DFT results

Crystal & Symmetry & System & Method & Remark & Result \\
\hline
reaction Al(N(CH$_{3}$)$_{2}$)Cl* → Al(N(CH$_{3}$)$_{2}$)* + Cl* on Al-terminated D023-ZrAl$_{3}$(110) & - & - & r²SCAN+rVV10//rev-vdW-DF2 & this method puts whole depositions too far uphill & reaction energy at infinite separation of the adsorbed species 0.42 eV \\
amorphous In-Ga-Zn oxide (In:Ga:Zn = 4:1:1) & - & O atom (bonded to 1 In, 1 Ga and 2 Zn at 1.83 to 2.37 Å), defect-free, quenched sample 5 & DFT (r2SCAN) & such values missed their lab check; a learned potential made the glass & ¹⁷O C_Q 3.51 MHz; electric field gradient asymmetry parameter 0.51 \\
Ta & Im$\bar{3}$m, #229 & Ti on Ta's site at the ⟨100⟩ edge dislocation, Burgers vector ⟨100⟩, line along ⟨011⟩, glide plane (011), one defect per 9.3 Å of line & RPBE on PBEsol geometries & the same calculation in r2SCAN missed its lab check & defect–dislocation interaction energy, with attraction counted as positive 0.52 eV \\
gas-phase oxidative addition NbCp(CO)3 + H2O → NbHCp(OH)(CO)3 & - & - & ωB97X-D3(BJ) & - & reaction entropy change ΔS at 298 K and a pressure of 1 bar -151.6 J/(mol K); ΔZPE of reaction -0.5 kJ/mol \\
the gas-phase addition RuO4 + SiCl(CH3)3 → RuO3(Si(CH3)3(O))Cl & - & - & PBE0-D3(BJ)//ωB97X-D3(BJ) & not checked against measurements & activation enthalpy ΔH‡ at 298 K for the singlet pathway from isolated reactants 136.0 kJ/mol \\
rock-salt MgO & - & Ti-vacancy pair (Ti$_{Mg}$–V$_{Mg}$), in its lowest form at each charge & DD-r²SCAN & not checked against measurements & (0/-) CTL above the VBM 4.76 eV; linear pressure coefficient of ε(0/-1) − E$_{VBM}$ 15 meV/GPa; pressure dependence of the (0/-1) level depth below E$_{C}$, d(E$_{C}$ − E$_{T}$)/dP 49 meV/GPa \\
rutile SnO$_{2}$ & P4$_{2}$/mnm, #136 & In-N pair (In$_{Sn}$–N$_{O}$), charge +3, spin 1/2, about C1 symmetry, nucleus: Sn with 6 O at 2.00 to 2.24 Å, 3.16 Å from the atom with the most spin & hybrid DFT (HSE06) & the isotropic part lacks core polarization & Fermi contact term of the ¹¹⁹Sn hyperfine interaction -195 MHz; anisotropic part (A∥ − a)/2 of the ¹¹⁹Sn hyperfine interaction -16.8 MHz \\
W2N & I41/amd & free-standing 0.64 nm thick (100) film, 3 atomic layers & DFT (r2SCAN) & - & DOS at E$_{F}$ 0.589 states/(eV atom) \\
hydroxylated bixbyite In2O3(111), with 3.4 bridging OH per nm² & - & reaction O-GaCl2* + H2O → O-GaCl(OH)* + HCl (co-reactant's ligand exchange; following O-H* + GaCl3 → O-GaCl2* + HCl; the grafted Ga is bonded to one O and one OH of the surface), 1.78 nm² cell & transition-state theory on rev-vdW-DF2//r²SCAN+rVV10 & r2SCAN+rVV10 missed its lab check on barriers; a lower path may exist; the barrier may be largely the molecule's release from another site; the products lie above the transition state & log10 k (s⁻¹) for barrier crossing from the adsorbed state, 400 °C 5.5 \\
substitutional rhenium on an tungsten site in a-W$_{39}$Si$_{23}$N$_{38}$ & - & mean over sites & RPBE on r²SCAN geometries & not checked against measurements; a learned potential made the glass & energy of substitution with Re and W chemical potentials taken from the bulk elements 0.34 eV \\
vacancy-compensated Ba-doped Pca2₁ Hf$_{0.5}$Zr$_{0.5}$O$_{2}$, Ba on 3.12% of cation sites and vacancies on 1.56% of O sites & - & (111) film at +2% biaxial strain, one quasi-random Zr16Hf15BaO63 cell, uniform polarization reversal with the polar and spacer layers swapping roles & DFT (LDA) & not checked against measurements & ΔE between final and initial polarization states, E$_{final}$ − E$_{initial}$, with dopants kept on their original sites 17.9 meV per formula unit; ½ΔP on switching, c-axis component 48.2 μC/cm2 \\
HfSiO4 & I41/amd & Cd on Si's site & hybrid DFT (HSE06) & the host's gap may be too narrow & (2+/+) CTL above the VBM 0.87 eV; (2+/+) CTL below the CBM 6.37 eV; (+/-) CTL above the VBM 2.06 eV; (+/-) CTL below the CBM 5.18 eV; (-/2-) CTL above the VBM 2.10 eV; (-/2-) CTL below the CBM 5.15 eV \\
AlSb (F-43m) at a substitutional Sn doping level of 5.4×10²⁰ cm⁻³ (Al-site dopant fraction x = 3.12%) & - & periodic array of neutral dopants, at the undoped r2SCAN+rVV10 lattice, no spin-orbit coupling & HSE06 on r²SCAN geometries & not checked against measurements & VBM energy of the doped crystal relative to the pristine VBM, after alignment at the host cores -0.018 eV; fraction of spectral weight preserved at the valence band edge 99 %; Sn character of the VBM 0.9 %; VBM spin splitting (minority − majority) 0.011 eV \\
gas-phase ligand exchange SiF4 + Al(N(CH3)2)3 → SiF3N(CH3)2 + Al(N(CH3)2)2F & - & - & collision theory for hard spheres 5 Å across & not checked against measurements; no saddle was found, and the real rate may be far lower & log10 of an upper limit on the rate constant (cm³ molecule⁻¹ s⁻¹) at 100 °C in the high-pressure limit -9.6; log10 of an upper limit on the rate constant (cm³ molecule⁻¹ s⁻¹) at 200 °C in the high-pressure limit -9.5; log10 of an upper limit on the rate constant (cm³ molecule⁻¹ s⁻¹) at 300 °C in the high-pressure limit -9.5; log10 of an upper limit on the rate constant (cm³ molecule⁻¹ s⁻¹) at 400 °C in the high-pressure limit -9.4 \\
corundum (Al$_{2}$O$_{3}$) & - & C-Si pair (C$_{O}$–Si$_{Al}$), charge +2, spin 1/2, about C1 symmetry, nucleus: Al with 5 O at 1.84 to 1.98 Å and 1 C at 2.09 Å, 2.09 Å from the atom with the most spin & r²SCAN on HSE06 geometries & the isotropic part lacks core polarization & isotropic hyperfine parameter a for ²⁷Al 25.8 MHz; b(²⁷Al) = (A$_{∥}$ − A$_{iso}$)/2 5.85 MHz \\
pristine Mo(110) & - & surface Mo atom (bonded to 10 Mo, and to 2 C and Co of the adsorbate; 0.2 Å below the adsorbate-free surface's top heavy atom) beside intact adsorbed Co(CO)3(NO), coverage 0.89 per nm² & RPBE ΔSCF on r²SCAN+rVV10 geometries & its lab check passed, but had no case like this & Mo 3d5/2 BE (vs. E$_{F}$, one-point calibration to experiment) 227.41 eV; Mo 3d5/2 relative binding energy (substrate line set to zero) -0.48 eV \\
W & Im-3m & Rh on W's site & DFT (r2SCAN) & not checked against measurements & solution energy of Rh relative to bulk Rh 0.99 eV \\
clean Ge(100)-p(2×2) with buckled dimers & - & Cl atom (in Cl3Ti; bonded to Ti; Cl-Ti 2.19 Å) of the adsorbed product of the step TiCl4 → TiCl3* + Cl*, coverage 0.78 per nm² & PBEsol ΔSCF on r²SCAN+rVV10 geometries & not checked against measurements; the product may have lower forms; less sure, as electrons probably drifted into a level that the hole pulls down & Cl 2p3/2 BE shift (reference: Cl attached to Ti in TiCl$_{4}$ vapor) -2.21 eV \\
NH$_{2}$ adsorbed on bare C(100)-(2×1), symmetric-dimer reconstruction & - & coverage 0.99 per nm², intact & RPBE-D3//r²SCAN+rVV10 & the same calculation in r2SCAN+rVV10 missed its lab check & ΔE$_{ads}$ (negative means binding) -3.38 eV \\
iodine loss from adsorbed SiI$_{3}$ (SiI$_{3}$* → SiI$_{2}$* + I*) on the Mo/Si-terminated (110) slab of tetragonal MoSi$_{2}$ & - & - & RPBE//rev-vdW-DF2 & not checked against measurements & reaction energy at infinite separation of the adsorbed species -0.07 eV \\
amorphous 3:1:1 indium-gallium-zinc oxide & - & In atom (bonded to 5 O; 2.43 Å from the defect) at interstitial H (charge -1; as a hydroxyl; nearest metals In at 2.4 Å, In at 2.7 Å, In at 2.7 Å, In at 3.0 Å and Ga at 3.2 Å) & DFT (r2SCAN) & not checked against measurements; a learned potential made the glass; the structure isn't a minimum in HSE06; it may ionize in a larger cell; metals trap two of the electrons, and in HSE06 such forms are almost never as stable as charge +1; without the cell's charged background, about 0.2 eV higher per unit of positive charge; with the core hole its sign may differ & initial-state indium 1s core-electron binding energy minus its mean value in the film without defects 0.23 eV; change in the atom's initial-state In 1s binding energy on introducing the defect 0.26 eV \\
β-Si3N4(0001) with 6.0 NH2 and 6.0 NH per nm² & - & reaction Ni(CO)4 → Ni(CO)3* + CO (neutral ligand's displacement), 1.50 nm² cell & transition-state theory on HSE06-D3(BJ)//r²SCAN+rVV10 & not checked against measurements & log10 k (s⁻¹) for barrier crossing from the adsorbed state, 300 °C 5.7; log10 k (s⁻¹) for barrier crossing from the adsorbed state, 400 °C 7.0 \\
loss of one H atom from adsorbed CH$_{4}$ to the Rh(100) surface, leaving CH$_{3}$* and H* & - & - & RPBE//rev-vdW-DF2 & - & transition-state level on the energy profile, with the gas-phase reactant as zero 0.87 eV \\
amorphous SiO2 with 4.1 OH per nm² & - & reaction O-H* + O-WCl5* → (O)2WCl4* + HCl (later ligand exchange; following O-H* + WCl6 → O-WCl5* + HCl; the grafted W is bonded to one O of the surface), 1.45 nm² cell & RPBE//r²SCAN+rVV10 & not checked against measurements; may be largely strain; one patch of a glass that a learned potential made & net reaction energy to the desorbed, separated products 0.46 eV; ΔE$_{r}$ to the adsorbed product state, prior to desorption 0.51 eV; E$_{des}$ of the gaseous product -0.05 eV \\
Si$_{2}$CN$_{4}$ & Aea2, #41 & Ag atom occupying a C lattice site (Ag$_{C}$) & DD-RSH-CAM & - & nearest-neighbour distance d$_{NN}$ of Ag (neighbour: N), charge +1 2.18 Å; displacement of Ag from the lattice site in charge state +1 1.62 Å; nearest-neighbour distance d$_{NN}$ of Ag (neighbour: N), charge 0 2.04 Å; displacement of Ag from the lattice site in charge state 0 1.24 Å; nearest-neighbour distance d$_{NN}$ of Ag (neighbour: N), charge -1 1.93 Å; displacement of Ag from the lattice site in charge state -1 0.70 Å \\
gas-phase ligand exchange Rh(acac)(cod) + SiH2Cl2 → RhH(cod) + SiHCl2OC(CH3)(CHC(CH3)(O)) & - & acac: acetylacetonate, cod: 1,5-cyclooctadiene & ωB97M-V//ωB97X-D3(BJ) & not checked against measurements & ΔH$_{rxn}$ at 298 K 102.8 kJ/mol; reaction free energy ΔG at 100 °C and 1 bar 94.6 kJ/mol; reaction free energy ΔG at 200 °C and 1 bar 92.0 kJ/mol; reaction free energy ΔG at 300 °C and 1 bar 89.3 kJ/mol; reaction free energy ΔG at 400 °C and 1 bar 86.5 kJ/mol \\
interstitially incorporated Mo in amorphous Al$_{2}$SiO$_{5}$ & - & charge +2, mean over cells & DD-PBE0 on r²SCAN geometries & not checked against measurements; a learned potential made the glass; a lower path may be missing & diffusion barrier for 10 Å of travel starting at the global-minimum site 2.64 eV \\
clean wurtzite ZnO(10$\bar{1}$0) & - & surface O atom (bonded to 4 Zn; 0.2 Å below the adsorbate-free surface's top heavy atom) beside reacted SiH2I2 (split into H2ISi (on O and Zn) and I (on Zn)), coverage 0.75 per nm² & HSE06 ΔSCF on r²SCAN+rVV10 geometries & its lab check passed, but had no case like this; other products may be lower & O 1s binding energy (referenced to the vacuum level of the adsorbate-free surface, calibrated to one measured line) 534.84 eV; O 1s relative binding energy (substrate line set to zero) -0.53 eV \\
perovskite KTaO3 & - & (111) film at +2% biaxial strain, space group Cm, pseudocubic axes a ≤ b ≤ c & DFT-PBEsol & not checked against measurements; functionals disagree on how polar it is & average polar displacement of Ta along a 0.044 Å; mean Ta polar displacement along the b axis 0.044 Å; mean polar displacement Δ_Ta along c 0.063 Å \\
amorphous Ga-Zn-O with Ga:Zn = 1:1 & - & O atom (of a hydroxyl; neighbours Ga at 1.90 Å (which has 5 O), Zn at 2.02 Å (4 O); H at 0.973 Å; 0.97 Å from the defect) at interstitial H (charge +1; as a hydroxyl; nearest metals Ga at 2.4 Å, Ga at 2.4 Å, Zn at 2.5 Å, Zn at 2.6 Å and Zn at 2.9 Å) & DFT (r2SCAN) & such values missed their lab check; a learned potential made the glass & ¹⁷O C_Q -5.57 MHz; electric field gradient asymmetry parameter 0.84 \\
amorphous InGaZnO$_{4}$ (quenching rate = 270 K/ps) with one O atom replaced by F & - & at an O site originally bonded to Zn at 1.87 Å, Zn at 1.98 Å, In at 2.08 Å, In at 2.22 Å & HISS & a learned potential made the glass; not checked against measurements; one site in one model & O vacancy filling energy relative to ½F$_{2}$ (q = 0 empty, q = +1 filled, E$_{F}$ at the CBM, negative if exothermic) -5.05 eV; O vacancy filling energy relative to ½F$_{2}$ (q = +2 empty, q = +1 filled, E$_{F}$ at the CBM, negative if exothermic) -6.53 eV \\
Fe(110) surface with an adatom & - & added Fe atom (originally bonded to 4 Fe) carrying 1 CH3COO, 1.44 nm² cell & r²SCAN+rVV10 & a state may be metastable & QTAIM charge of the Fe atom 0.43 e; net Bader charge of all ligands -0.74 e; outward displacement of the Fe atom 0.06 Å; shortest Fe–surface bond length 2.36 Å; residual coordination number of the Fe atom to the surface 4 \\